Calculated properties

Compound; Symmetry; Case; Method; Remark; Result
YAl3N4; Cm; Au on Y's site, an ordered alloy, with the pure elements as reservoirs; HSE06; "a hybrid suits this metal reservoir poorly; not checked against measurements"; "defect formation energy at mid-gap 6.32 eV; equilibrium charge state for a mid-gap Fermi level -1 e; formation energy at the VBM for charge state +2 4.38 eV; formation energy at the VBM for charge state 0 6.62 eV; formation energy at the VBM for charge state -1 8.18 eV; formation energy at the VBM for charge state -2 10.57 eV"
a-In–Ga–Zn–O with cation ratio In:Ga:Zn = 1:2:1; -; O atom (bonded to 2 In and 2 Zn at 1.90 to 2.22 Å), quenched, defect-free, sample ID 5; r2SCAN; "such values missed their lab check; a learned potential made the glass; the sign means little, as η is near 1"; "¹⁷O quadrupole coupling constant (C_Q) -1.30 MHz; electric-field-gradient (EFG) asymmetry η 0.94"
reaction Ni(CH2CHCH2)(Cp)* → Ni(CH2CHCH2)* + (Cp)* on Ni-terminated δ-Ni2Si(100) (axes b < a < c) precovered with 2.9 N(CH3)2 per nm²; -; lateral cell area: 1.05 nm²; RPBE//rev-vdW-DF2; "the barrier may be too high, as the path starts above the reactants' lowest state; the layer rearranges into a higher form than its reference, and a lower one may exist"; transition-state energy relative to the gas-phase reactant 2.36 eV
gaseous MgCp(vinyl); -; name: (cyclopentadienyl)(vinyl)magnesium; ωB97M-V without VV10//ωB97X-D3(BJ); not checked against measurements; rotationally averaged electronic polarisability in the static limit 15.1 Å³
a single Sb adatom on Ru(0001), with a full layer of H in fcc hollows; -; unreacted with the surface; PBEsol; "the same calculation in r2SCAN+rVV10 missed its lab check; includes the adatoms' reaction with the surface's H"; E_bind vs. free atom (> 0 if bound) 3.71 eV
quartz (silica); P3_221; interstitial B, total magnetic moment 1 μB for q = +2 and 0 μB for q = +1, metastable configuration at q = +2; r2SCAN; "one charge is never the lowest (negative U); from an extrapolated curve; such values missed their lab check"; "E_rel (q = +2, from the q = +1 geometry) 1.66 eV; Huang–Rhys S of the final charge state +2 after a vertical transition at the geometry of charge state +1 48"
amorphous In-Ga-Zn oxide (In:Ga:Zn = 10:1:1); -; "O atom (bonded to 4 In; 3.51 Å from the defect) at an O vacancy (charge +2; the missing O was bonded to 3 In and 1 Zn; nearest metals In at 2.0 Å, Zn at 2.2 Å, In at 2.2 Å, In at 2.9 Å and Zn at 3.1 Å)"; r2SCAN; "not checked against measurements; a learned potential made the glass; includes a lasting rearrangement of the glass; without the cell's charged background, about 0.2 eV higher per unit of positive charge; with the core hole its sign may differ"; "initial-state oxygen 1s core-electron binding energy minus its mean value in the film without defects 0.24 eV; initial-state O 1s core-level binding energy shift relative to the same atom in the defect-free structure 0.63 eV"
bare amorphous HfO2; -; "surface Hf atom (bonded to 5 O, and to O of the adsorbate; 1.9 Å below the adsorbate-free surface's top heavy atom) beside reacted MeOH (split into CH3O (on Hf) and H (on O)), coverage 0.84 per nm²"; HSE06 ΔSCF on r2SCAN+rVV10 geometries; "its lab check passed, but had no case like this; one small patch, and a learned potential made the glass; other products may be lower; less sure for a transition metal in a compound"; Hf 4f7/2 BE shift from the substrate signal -0.43 eV
a single Mn adatom on Ta(110) under 3% of biaxial tension; -; -; PBEsol; not checked against measurements; lowest hopping diffusion barrier 0.453 eV
CdTe:I (F-43m, N_I = 9.0×10²⁰ cm⁻³, 6.25% of Te sites); -; periodically arranged neutral dopants, cell fixed to the undoped r2SCAN+rVV10 one; r2SCAN; "not checked against measurements; rough, as the carriers share unlike valleys"; "mean Δa/a_0 (free cell) 0.621 %; linear lattice strain per unit dopant concentration 6.87 Å³; calculated E_g(strained) − E_g(unstrained) for the dopant-induced lattice strain alone -0.060 eV"
the aqueous reaction HBr + Al(OH)2(PH2)(H2O) → PH3 + AlBr(OH)2(H2O); -; undissociated molecules at 1 mol/L in pure water, no explicit solvent; r2SCAN-D4/SMD//B3LYP-D4; checked against only a few measurements; ΔG of reaction (25 °C) -128.1 kJ/mol
aqueous Si-O scission with F⁻ as the etching species (SiF3-OSiH3 cluster for SiO2); -; no additional explicit waters, 1 M etchant, associative pathway; LC-ωPBE-D3(BJ)/SMD//B3LYP-D4; "this method missed its lab check; with so few waters the separated reactants lie too high, so the etchant seems too reactive"; "free energy of the pre-reaction complex with respect to the isolated reactants at 25 °C 18.5 kJ/mol; free energy of the adduct intermediate relative to the isolated reactants at 25 °C -107.9 kJ/mol; ΔG of the product complex vs. separated reactants (25 °C) 45.8 kJ/mol"